r²SCAN+U gives CoAcAsO₆ (space group C2, monoclinic) a field gradient Vzz (As) of 2.68 ×10²¹ V/m², a field gradient's asymmetry (As) of 0.10, a quadrupole coupling size (As) of 20.2 MHz and a highest NQR line (As) of 10.1 MHz.
r2SCAN predicts that GaMn₃ (space group P4mm, tetragonal) has a plasma frequency of 2.94 eV, a rms Fermi velocity of 2.67 ×10⁵ m/s, a resistivity times mean free path of 17.6 ×10⁻¹⁶ Ω m², a lowest plasma frequency of 2.49 eV, a highest plasma frequency of 3.69 eV and a resistivity times mean free path along best axis of 13.5 ×10⁻¹⁶ Ω m².
r²SCAN+rVV10 predicts that InY₂Te₄ (space group Fd3̄m, cubic) has a volume of 36.1 Å³/atom.
r2SCAN gives GaPtLa₄ (space group P2₁/m, monoclinic) a plasma frequency of 2.32 eV, a rms Fermi velocity of 2.64 ×10⁵ m/s, a resistivity times mean free path of 25.9 ×10⁻¹⁶ Ω m², a lowest plasma frequency of 2.09 eV, a highest plasma frequency of 2.68 eV and a resistivity times mean free path along best axis of 20.2 ×10⁻¹⁶ Ω m².
r2SCAN gives Cu₅Pt₄Ni₂ (space group P2/m, monoclinic) a volume of 13.1 Å³/atom.
r²SCAN+rVV10 gives PuK₃Se₄ (space group P2/c, monoclinic) a sizes of spin moments (with spin-orbit coupling, Pu) of 3.70 μB and a sizes of spin moments (with spin-orbit coupling, Se) of 0.18 μB.
r2SCAN gives Ba3YSb2O9 (space group P-3m1) an elastic constant (C11) of 248 GPa, an elastic constant (C12) of 84.3 GPa, an elastic constant (C13) of 86.7 GPa, an elastic constant (C33) of 230 GPa, an elastic constant (C44) of 89.0 GPa and an elastic constant (C14) of -10.0 GPa.
r2SCAN gives ordered Ba₀.₅Sr₀.₅CuAs₂ (space group Amm2, orthorhombic) a wavelength (dip in reflectance) of 440 nm and a reflectance (dip in reflectance) of 33 %.
r2SCAN predicts that Pt₂Zn₂O₇ (space group Fd3̄m, cubic) has a field gradient Vzz (Zn) of -3.89 ×10²¹ V/m², a field gradient's asymmetry (Zn) of 0.00, a quadrupole coupling size (Zn) of 11.5 MHz and a highest NQR line (Zn) of 3.44 MHz.
r²SCAN+U predicts that VO₂Te (space group C2/m, monoclinic) has a states at the Fermi level of 0.31 per eV per atom.
r2SCAN predicts that Y₃LiSi₂O₈F₂ (space group C2/c, monoclinic) has a formation energy of -3.61 eV/atom.
r2SCAN predicts that SmPS (space group Pnma, orthorhombic) has a mean electron effective mass of 0.33 m_e.